DFT results

When the Hf-Cu-In compound HfCuIn (space group P63mc, #186) is calculated with r2SCAN+SOC, the mean density of states in a window of roughly ±0.2 eV centred on EF is 0.226 states/eV per atom.

Measurements on PtAl (P213) find a formation enthalpy of -47.95 kcal/mol (298 K). We ran PET-OMat-S (machine-learned potential) on the Pt-Al compound PtAl (space group P4/nmm, #129) and found that its E_form is -1.0 eV per atom.

We ran PBEsol on GaAl2As2Sb (space group I-4m2) (remark: doubtful) and found that its static k value is 14.

We ran PET-OMAD-S (machine-learned potential) on SnHfSi2O8 (space group C2/m, #12) (remark: without LO-TO splitting) and found that its top zone-centre optical mode is 841 cm-1.

We ran HSE06 on the Mg-Y-Au compound MgY2Au (space group P4/mmm, #123) and found that its volume per atom is 25 Å³ per atom.

We ran r2SCAN on BeZnSeTe (space group R3m, #160) (remark: without LO-TO splitting) and found that its top zone-centre optical mode is 508 cm-1.

When TiNbWN3 (titanium niobium tungsten nitride) (space group P-6, #174) is calculated with MACE-MPA-0 (machine-learned potential), the E_form is -0.9 eV per atom.

When the Ta-Ir compound Ta7Ir (space group I4/mmm, #139) is calculated with r2SCAN+rVV10, the mean density of states in a window of roughly ±0.2 eV centred on EF is 0.666 states/eV per atom.

When ordered AlP0.4As0.6 (space group I-4m2, #119) is calculated with PBEsol, the volume per atom is 22 Å³ per atom.

When Ba2TlVO6 (barium thallium vanadium oxide) (space group I4/m, #87) is calculated with HSE06 (remark: doubtful), the E_form is -2.2 eV per atom.

We ran HSE06 on ordered Cs0.5K0.5TlO (space group Cm, #8) and found that its E_form is -0.9 eV per atom.

When Hf2V2CN2 (space group Imm2) is calculated with r2SCAN, the ρ(300 K) is 87 uOhm cm.